First-principles data

lithium ruthenium bismuth oxide (LiRuBi2O6) (space group R3) by PBEsol+DMFT (remark: not the ground state) → largest long-lived d-shell local moment in the paramagnetic state 2.286 μ_B, largest unscreened (instantaneous) d-shell local moment 2.609 μ_B
FeCo3Ni2 (space group Amm2) by PBEsol+DMFT → largest long-lived d-shell local moment in the paramagnetic state 1.624 μ_B, largest unscreened (instantaneous) d-shell local moment 2.307 μ_B, quasiparticle mass renormalisation 2.376
NiO2 (space group Fm-3m) by PBEsol+DMFT → largest long-lived d-shell local moment in the paramagnetic state 0.605 μ_B, largest unscreened (instantaneous) d-shell local moment 1.553 μ_B, quasiparticle mass renormalisation 1.582
LaVGeN (space group P4/nmm), in the LaNiGeN lattice by PBEsol+DMFT → largest long-lived d-shell local moment in the paramagnetic state 0.431 μ_B, largest unscreened (instantaneous) d-shell local moment 1.957 μ_B, quasiparticle mass renormalisation 1.333
Mn-Fe-Pt-Pd compound Mn2FePtPd2 (space group P4mm) by PBEsol+DMFT (remark: not the ground state) → largest long-lived d-shell local moment in the paramagnetic state 4.022 μ_B, largest unscreened (instantaneous) d-shell local moment 4.105 μ_B
Mn-Mo-Cr-Ru compound Mn2Mo2Cr3Ru (space group Pmmm), at 3 GPa by PBEsol+DMFT → largest long-lived d-shell local moment in the paramagnetic state 2.732 μ_B, largest unscreened (instantaneous) d-shell local moment 3.132 μ_B
sodium scandium titanium oxide (Na2ScTiO4) (space group P2/m) by PBEsol+DMFT → largest long-lived d-shell local moment in the paramagnetic state 0.910 μ_B, largest unscreened (instantaneous) d-shell local moment 1.330 μ_B
NbMoW5 (space group Cm) by PBEsol+DMFT → largest long-lived d-shell local moment in the paramagnetic state 0.057 μ_B, largest unscreened (instantaneous) d-shell local moment 1.716 μ_B, quasiparticle mass renormalisation 1.024